Computed values

- Zn2HgCdSe4 in Pm: DFT (r2SCAN) shear modulus (VRH average) 20.95 GPa, modulus of elasticity (Hill average) 55.99 GPa, isotropic Poisson ratio (VRH) 0.336, polycrystalline longitudinal sound velocity 3.719 km/s, v_t (polycrystal) 1.847 km/s
- Na3Ag3As2 in R-3m: MACE-MPA-0 (machine-learned potential) shear modulus (VRH average) 9.95 GPa, modulus of elasticity (Hill average) 26.98 GPa, second-order elastic constant C11 55.18 GPa, second-order elastic constant C12 20.00 GPa, second-order elastic constant C13 19.64 GPa, second-order elastic constant C33 52.43 GPa